Al2O3 on As-terminated In0.5Ga0.5As(001), As dangling bond (backed by one As, one Ga and one In) with S in place of the As (charge 0; 1.3 Å into the In0.5Ga0.5As from the interface; nearest its centre are S at 0.0 Å, As at 2.4 Å and Ga at 2.5 Å) in a stack by PBEsol on HSE06 geometries (remark: atoms' shifts narrowly missed their lab check; one small model of the interface; the alloy is an ordered stand-in) -> defect-induced initial-state As 3d CLS of a single atom at 2.4 Å from the centre of the defect 0.32 eV, defect-induced initial-state Ga 2p CLS of a single atom at 2.5 Å from the centre of the defect 0.03 eV, defect-induced initial-state In 3d CLS of a single atom at 2.5 Å from the centre of the defect 0.06 eV, defect-induced initial-state As 3d CLS of a single atom at 3.6 Å from the centre of the defect 0.01 eV, defect-induced initial-state In 3d CLS of a single atom at 3.8 Å from the centre of the defect 0.02 eV, defect-induced initial-state As 3d CLS of a single atom at 3.9 Å from the centre of the defect 0.00 eV